DFT results

We ran PBEsol on HSE06 geometries on Mg on Si's site next to Sc on Si's site in 4H-SiC [P63mc] (4H polytype, charge -1, spin 1, on the hexagonal site of Si and the quasi-cubic site of Si, about C1 symmetry, nucleus: Si with 4 C at 1.85 to 1.89 Å, 3.44 Å from the atom with the most spin) (remark: the ground state is unsure) and found that its local spin population from Voronoi analysis is 0.008 electrons.
When a nearest-neighbor Ta$_{Hf}$–H$_{i}$ pair in polar orthorhombic hafnium oxide [No. 29] (charge -3, spin 1/2, about C1 symmetry, nucleus: Hf with 7 O at 2.04 to 2.27 Å, 3.47 Å from the atom with the most spin) is calculated with HSE06 hybrid DFT (remark: the electron may be partly the host's own), the local spin population from Voronoi analysis is 0.002 electrons and the d-orbital spin population in the atom's PAW sphere is 0.002 electrons.
When a nearest-neighbor Au$_{Si}$–Sn$_{Si}$ pair in silicon (Si) (charge +1, spin 1, about C3v symmetry, nucleus: Au with 3 Si at 2.42 Å and 1 Sn at 2.70 Å, part of the defect and with the most spin) is calculated with DD-PBE0 on HSE06 geometries (remark: the ground state is unsure), the local spin population from Voronoi analysis is 0.290 electrons.
We ran r²SCAN on HSE06 geometries on W on Hf's site next to a vacancy of O in HfZrO4 [Pc] (polar orthorhombic phase, Hf and Zr in alternate (001) planes, charge 0, spin 1, on the O site with 2 Hf and 2 Zr at a mean 2.19 Å, about C1 symmetry, nucleus: W with 6 O at 2.07 to 2.17 Å, part of the defect and with the most spin) and found that its local spin population from Voronoi analysis is 1.563 electrons.